Simulation summary

Calculations on SiH2N(CH3)2 on the Mo/Si-terminated (110) surface of tetragonal MoSi2 with rev-vdW-DF2 yield a shortest adsorbate-to-substrate N–Si bond distance of 2.02 angstrom, a shortest adsorbate-to-substrate Si–Mo bond distance of 2.52 angstrom, a minimum Si(ads)-Si(surf) bond distance of 2.85 angstrom, a C–N bond length in the adsorbate of 1.48 angstrom, a N–Si bond length in the adsorbate of 1.92 angstrom and a Si–H bond length in the adsorbate of 1.51 angstrom.
Calculations on Ti(N(CH3)2)3Cp adsorbed on Si-terminated C54-TiSi2(111) precovered with 8.8 Si per nm² (in-plane cell area 1.82 nm²) with rev-vdW-DF2 (remark: the search may have missed a lower arrangement of the layer) yield a shortest adsorbate-to-substrate N–Si bond distance of 1.94 angstrom, a max. Ti-N bond length (adsorbate) of 2.26 angstrom, a max. C-N bond length (adsorbate) of 1.50 angstrom, a max. Ti-C bond length (adsorbate) of 2.41 angstrom and a length of the longest C-C bond within the adsorbed species of 1.42 angstrom.
With rev-vdW-DF2, we obtain for atomic N adsorbed on Ru/Si-terminated CsCl-type RuSi(110) precovered with 14.4 Si per nm² (0.97 nm² cell) (remark: the surface itself rearranges) a shortest adsorbate-to-substrate N–Si bond distance of 1.78 angstrom.